First-principles data

Crystal & Case & Method & Result \\
\hline
ZnO & manganese-on-zinc substitution, charge state 0, 5 unpaired spins & DFT-HSE06 & on-site force constant of Mn (softest direction) 10.2 eV/Å²; on-site force constant of Mn (intermediate direction) 11.4 eV/Å²; on-site force constant of Mn (stiffest direction) 11.4 eV/Å² \\
InAs & manganese-on-indium substitution, charge state -1, 5 unpaired electrons & DFT-HSE06 & on-site force constant of Mn (in any direction) 6.5 eV/Å² \\